[rSCAN] Hf₂ScKO₆ in Pmm2 (remark: doubtful: it includes the strain energy of another functional's geometry): heat of formation = -3.33 eV per atom
[HSE06@PBE] cubic AlSb, (110) facet, thickness t = 8.8 Å: electron affinity = 3.84 eV [experimental value: electron affinity = 3.65 eV (single crystal, (110) face, photoelectric threshold minus gap)]
[DFT (LDA)] ZrSiC₂ in P3m1, Ga(Si) center (site 1 of 3), doped with 16.7% gallium (remark: doubtful): total magnetization of the cell = 0.000 Bohr magnetons, largest local spin magnetic moment μ_spin = 0.000 Bohr magnetons
[DFT-r2SCAN] Sn2Si2CGe3 in Pmm2: mean density of states in a window of roughly ±0.4 eV centred on E_F = 0.088 states/eV per atom